Calculated properties

We ran RPBE-D3//r²SCAN+rVV10 on acetylacetone (enol) adsorbed on α-cristobalite SiO2(101) with 4.9 NH2 per nm² (molecular adsorption, coverage 0.61 nm⁻²) (remark: not checked against measurements; the surface is metastable, as it has a lower form) and found that its ΔE<sub>ads</sub> (negative means binding) is -0.63 eV.

When O<sub>2</sub> on O/Ir(211) at an O precoverage of 9.1 atoms/nm² (periodic surface cell of 1.09 square nanometres) is calculated with optB88-vdW//rev-vdW-DF2 (remark: the same calculation in rev-vdW-DF2 missed its lab check on clean surfaces; the layer rearranges into a higher form than its reference, and a lower one may exist; the layer has a lower arrangement that the search missed; the search may have missed a lower arrangement of the layer), the binding energy to the surface (negative if bound) is -1.08 eV.

We ran rev-vdW-DF2//r²SCAN+rVV10 on RuO<sub>4</sub> adsorbed on chlorinated rutile TiO<sub>2</sub>(110) with 2.6 terminal and 2.6 bridging Cl per nm² (molecular adsorption, coverage 0.87 nm⁻²) (remark: not checked against measurements; depends on the slab's thickness) and found that its ΔE<sub>ads</sub> (negative means binding) is -0.89 eV.

When Si<sub>2</sub>Cl<sub>6</sub> adsorbed on θ-TaN(0001) terminated by a complete layer of NH at the sites of the next N (molecular adsorption, coverage 1.12 nm⁻²) is calculated with r²SCAN+rVV10 (remark: not checked against measurements; an idealized termination), the ΔE<sub>ads</sub> (negative means binding) is -0.55 eV.

When SiH(NMe2)3 adsorbed on GaN(0001), with OH on three in four of the top Ga atoms and H2O on the rest (coverage 0.95 per nm², intact) is calculated with ωB97M-V//r²SCAN+rVV10 (remark: not checked against measurements; the slab has an unscreened polarization field; the surface is metastable, as it has a lower form), the ΔE<sub>ads</sub> (negative means binding) is -0.71 eV.

When Si<sub>2</sub>H<sub>6</sub>* on CsCl-structured RuSi(110), Ru/Si-terminated, precovered with 7.2 Cl nm⁻² (periodic surface cell of 0.97 square nanometres) is calculated with RPBE//rev-vdW-DF2 (remark: the same calculation in rev-vdW-DF2 missed its lab check on clean surfaces; the surface itself rearranges; the layer rearranges into a higher form than its reference, and a lower one may exist), the binding energy to the surface (negative if bound) is -0.35 eV.

When Ni(CH<sub>2</sub>CHCH<sub>2</sub>)<sub>2</sub> adsorbed on the Si-terminated NiSi<sub>2</sub>(111) surface pre-covered by 5.2 I nm⁻² (periodic surface cell of 1.15 square nanometres) is calculated with optB88-vdW//rev-vdW-DF2 (remark: the same calculation in rev-vdW-DF2 missed its lab check on clean surfaces), the binding energy to the surface (negative if bound) is -1.82 eV and the coverage-induced change in adsorption energy from the clean surface (positive if weaker) is 1.17 eV.

We ran rev-vdW-DF2 on AlClI<sub>2</sub>(ads) on (Al,Co)-terminated CoAl(110) with Cl preadsorbed at 6.6 nm⁻² (periodic surface cell of 0.91 square nanometres) (remark: this method missed its lab check on clean surfaces; the layer rearranges into a higher form than its reference, and a lower one may exist) and found that its binding energy to the surface (negative if bound) is -1.00 eV.

We ran ωB97M-V//r²SCAN+rVV10 on SiHCl<sub>3</sub> on a fluorinated bixbyite Y<sub>2</sub>O<sub>3</sub>(111) slab with 3.1 F in bridging sites per nm² (molecular adsorption, coverage 0.52 nm⁻²) (remark: not checked against measurements; at best metastable, as a reacted form is lower in r2SCAN+rVV10) and found that its ΔE<sub>ads</sub> (negative means binding) is -2.04 eV.

We ran RPBE-D3//r²SCAN+rVV10 on trisilylamine adsorbed on hydroxylated bixbyite In2O3(111), with 3.4 bridging OH per nm² (molecular adsorption, coverage 0.56 nm⁻²) (remark: not checked against measurements; at best metastable, as a reacted form is lower in r2SCAN+rVV10; a bond of the surface opens) and found that its ΔE<sub>ads</sub> (negative means binding) is -0.62 eV.

When CH<sub>3</sub>CH<sub>2</sub>I(ads) on Rh(111) at a preadsorbed hfac coverage of 1.3 nm⁻² (1.57 nm² cell, hfac: hexafluoroacetylacetonate) is calculated with optB88-vdW//rev-vdW-DF2 (remark: the same calculation in rev-vdW-DF2 missed its lab check on clean surfaces), the binding energy to the surface (negative if bound) is -1.66 eV.

When SiH2I2 adsorbed on Si-terminated TaSi2(10-12) precovered with 15.7 F per nm² (1.53 nm² cell) is calculated with rev-vdW-DF2 (remark: this method missed its lab check on clean surfaces; the surface itself rearranges; it may split as it lands; the layer has a lower arrangement that the search missed; the search may have missed a lower arrangement of the layer; may include a further rebuilding of the surface), the binding energy to the surface (negative if bound) is -0.52 eV.

When Ru(tmm)(CO)3 adsorbed on Ru(10-15) precovered with 8.9 NH per nm² (1.69 nm² cell, tmm: trimethylenemethane) is calculated with RPBE//rev-vdW-DF2 (remark: the same calculation in rev-vdW-DF2 missed its lab check on clean surfaces), the binding energy to the surface (negative if bound) is 1.32 eV.

We ran optB88-vdW//rev-vdW-DF2 on SiH<sub>2</sub>Cl<sub>2</sub>* on CO-precovered Si-terminated t-WSi<sub>2</sub>(112) (9.6 CO per nm²) (periodic surface cell of 1.24 square nanometres) (remark: the same calculation in rev-vdW-DF2 missed its lab check on clean surfaces; the surface itself rearranges; the layer rearranges into a lower form than its reference; the layer has a lower arrangement that the search missed; the search may have missed a lower arrangement of the layer; may include a further rebuilding of the surface; the layer is metastable) and found that its binding energy to the surface (negative if bound) is -0.45 eV and its coverage-induced change in adsorption energy from the clean surface (positive if weaker) is 0.00 eV.

We ran rev-vdW-DF2 on NH3 adsorbed on Al/Cu-terminated θ-CuAl2(101) (remark: this method missed its lab check) and found that its binding energy to the surface (negative if bound) is -0.86 eV.

When Mo(CO)6* on Si-terminated tetragonal MoSi2(112) with Cl* preadsorbed at 6.1 nm⁻² (in-plane cell area 1.65 nm²) is calculated with r²SCAN+rVV10//rev-vdW-DF2 (remark: the same calculation in rev-vdW-DF2 missed its lab check on clean surfaces; the surface itself rearranges; the search may have missed a lower arrangement of the layer; may include a further rebuilding of the surface), the binding energy to the surface (negative if bound) is -0.59 eV.

We ran r²SCAN+rVV10//rev-vdW-DF2 on MoCl<sub>5</sub> on NH-precovered Mo(321) (10.8 NH/nm²) (periodic surface cell of 1.11 square nanometres) (remark: the same calculation in rev-vdW-DF2 missed its lab check on clean surfaces; the layer rearranges into a higher form than its reference, and a lower one may exist) and found that its binding energy to the surface (negative if bound) is -4.28 eV.

We ran optB88-vdW//rev-vdW-DF2 on HF adsorbed on Al-terminated RuAl(100) precovered with 14.9 F per nm² (1.07 nm² cell) (remark: the same calculation in rev-vdW-DF2 missed its lab check on clean surfaces; the surface itself rearranges) and found that its binding energy to the surface (negative if bound) is -0.35 eV.

When ZrCl4 adsorbed on Co(0001), with a full layer of H in fcc hollows (coverage 1.19 per nm², intact) is calculated with rev-vdW-DF2 (remark: not checked against measurements), the ΔE<sub>ads</sub> (negative means binding) is -0.41 eV.

We ran ωB97M-V//r²SCAN+rVV10 on B<sub>2</sub>H<sub>6</sub>/Ge(100)-(2×1) with OH and H on opposite ends of each dimer and every OH on the same side of the row (molecular adsorption, coverage 0.78 nm⁻²) (remark: not checked against measurements) and found that its ΔE<sub>ads</sub> (negative means binding) is -0.33 eV.

We ran r²SCAN+rVV10//rev-vdW-DF2 on TiCl4 adsorbed on Al-terminated γ-TiAl(110) precovered with 6.6 C2H5 per nm² (1.37 nm² cell) (remark: the same calculation in rev-vdW-DF2 missed its lab check on clean surfaces; the surface itself rearranges; the energy of spin polarization is rev-vdW-DF2's; the program warned about an electronic state; an adsorbed state may be short-lived; may include a further rebuilding of the surface; the slab's lower magnetic state isn't used) and found that its binding energy to the surface (negative if bound) is -0.57 eV.

We ran optB88-vdW//rev-vdW-DF2 on Ni(Me-amd)2 adsorbed on Al-terminated Ni2Al3(10-11) (Me-amd: N,N'-dimethylacetamidinate) (remark: the same calculation in rev-vdW-DF2 missed its lab check; some starts fell apart, so it may be short-lived) and found that its binding energy to the surface (negative if bound) is -5.56 eV and its reaction energy to form it from solid nickel and gaseous CH<sub>4</sub>, NH<sub>3</sub> and H<sub>2</sub> is 4.65 eV.

When XeF<sub>2</sub> adsorbed on the clean In<sub>0.5</sub>Ga<sub>0.5</sub>As(110) surface (molecular adsorption, coverage 0.69 nm⁻²) is calculated with RPBE-D3//r²SCAN+rVV10 (remark: the same calculation in r2SCAN+rVV10 missed its lab check; the alloy is an ordered stand-in; at best metastable, as a reacted form is lower in r2SCAN+rVV10), the ΔE<sub>ads</sub> (negative means binding) is -0.47 eV.

We ran RPBE//rev-vdW-DF2 on Si<sub>3</sub>H<sub>8</sub>(ads) on CoSi<sub>2</sub>(111) (Si-term., 3.6 CO/nm² preadsorbed) (periodic surface cell of 1.12 square nanometres) (remark: the same calculation in rev-vdW-DF2 missed its lab check on clean surfaces) and found that its binding energy to the surface (negative if bound) is 0.38 eV and its coverage-induced change in adsorption energy from the clean surface (positive if weaker) is 0.09 eV.

When atomic I adsorbed on Ni/Si-terminated NiSi(111) precovered with 8.6 CO per nm² (periodic surface cell of 1.16 square nanometres) is calculated with RPBE//rev-vdW-DF2 (remark: the same calculation in rev-vdW-DF2 missed its lab check on clean surfaces; the surface itself rearranges; the layer rearranges into a higher form than its reference, and a lower one may exist), the binding energy to the surface (negative if bound) is -1.55 eV and the coverage-induced change in adsorption energy from the clean surface (positive if weaker) is 0.78 eV.

When Al(N(CH<sub>3</sub>)<sub>2</sub>)2Cl* on D0₂₃-ZrAl<sub>3</sub>(110) (Al-terminated) is calculated with optB88-vdW//rev-vdW-DF2 (remark: the same calculation in rev-vdW-DF2 missed its lab check), the binding energy to the surface (negative if bound) is -3.02 eV and the E<sub>form</sub> (ref. Al(s), CH<sub>4</sub>(g), NH<sub>3</sub>(g), HCl(g), H<sub>2</sub>(g)) is -1.16 eV.

We ran rev-vdW-DF2 on NH<sub>2</sub> on Pt(111) bearing a (2×2) quarter layer of O at fcc sites (molecular adsorption, coverage 0.94 nm⁻²) (remark: not checked against measurements) and found that its ΔE<sub>ads</sub> (negative means binding) is -2.35 eV.

When SiMe3(NMe2) adsorbed on bare α-Al2O3(1-102) (molecular adsorption, coverage 0.82 nm⁻²) is calculated with HSE06-D3//r²SCAN+rVV10 (remark: not checked against measurements), the ΔE<sub>ads</sub> (negative means binding) is -1.90 eV.

We ran HSE06-D3//r²SCAN+rVV10 on MoO2Cl2 adsorbed on Si(100)-(2×1), with one Br on each dimer atom (coverage 0.85 per nm², intact) (remark: not checked against measurements; at best metastable, as a reacted form is lower in r2SCAN+rVV10) and found that its ΔE<sub>ads</sub> (negative means binding) is -0.46 eV.

When Ni(iPr-amd)2 adsorbed on Al/Ni-terminated NiAl(110) precovered with 21.9 Ni per nm² (1.64 nm² cell, iPr-amd: N,N'-diisopropylacetamidinate) is calculated with rev-vdW-DF2 (remark: this method missed its lab check on clean surfaces), the binding energy to the surface (negative if bound) is -4.58 eV.

When H<sub>2</sub> adsorbed on the clean GaAs(110) surface (molecular adsorption, coverage 0.74 nm⁻²) is calculated with RPBE-D3//r²SCAN+rVV10 (remark: the same calculation in r2SCAN+rVV10 missed its lab check), the ΔE<sub>ads</sub> (negative means binding) is -0.07 eV.

We ran r²SCAN+rVV10//rev-vdW-DF2 on the Si<sub>3</sub>H<sub>8</sub>/CoSi(100) adsorption system (Co/Si-terminated, 4.3 PF<sub>3</sub>/nm² preadsorbed) (periodic surface cell of 1.17 square nanometres) (remark: the same calculation in rev-vdW-DF2 missed its lab check on clean surfaces; the slab's lower magnetic state isn't used) and found that its binding energy to the surface (negative if bound) is -1.38 eV.